First-principles data

compound	symmetry	case	theory	result
Ba₂MnO₆U	Fm3̄m	-	SOGGA11	net magnetic moment μ 0.5 Bohr magnetons per atom
vacancy-ordered double perovskite Br₆K₂Os	-	uniaxial strain ∥ [111]: -1%	HSE	net magnetic moment μ 0.2 Bohr magnetons per atom
Ag₂SSnTe₃Zn	Cm	(001)-plane biaxial strain: -2%	GGA-PBEsol	largest Zn–ligand distance in the first coordination shell 2.656 Å; relative change in the (001) interplanar spacing 2.667 %
Cr₃Rh₄	I4/mmm	(001) biaxial strain, ε_∥ = +3%, ε_⊥ = 0	LAK	electronic DOS in a window of about ±0.2 eV centered on the Fermi energy 1.026 states/eV per atom
HfS₆Se₂Sn₃	P3m1	(101̄0)-plane biaxial strain: +1.5%	SOGGA	computed energy gap 0.3 eV
Co4Al3Ni	Immm	on the lattice of Co4Pt3Ni	GGA-PBEsol	electronic DOS in a window of about ±0.2 eV centered on the Fermi energy 1.232 states/eV per atom; spin polarisation near the Fermi level -44.33 %; largest local magnetic moment (spin contribution) 0.989 μB
CuAlTe2	R3m	-	MACE-MPA-0 (machine-learned potential)	E_form -0.3 eV atom⁻¹
CCaFe	P4/nmm	-	TPSS	computed energy gap 0.0 eV
Pb₂S₄SeZn₃	I4̄m2	-	HSE	computed smallest valence-to-conduction band gap at the same k-point 1.551 eV
Mo₆Nb₂Ta	C2/m	uniaxial strain ∥ [100]: -4.5%, transverse dimensions constant	AM05	electronic DOS in a window of about ±0.2 eV centered on the Fermi energy 0.502 states/eV per atom
CoGa₂Ni	P4/mmm	ordered P4/mmm structure with 11% unlike-atom pairs	rev-vdW-DF2	computed energy gap 0.0 eV
Hf₇O₁₆Zn₂	R3̄	-	r²SCAN	density 9.327 g/cm3; nearest-neighbor distance averaged over all atoms 2.025 Å; lattice constant a 6.272 Å; length of lattice vector c 25.66 Å; avg. NN distance at the Zn site (8 neighbors) 2.497 Å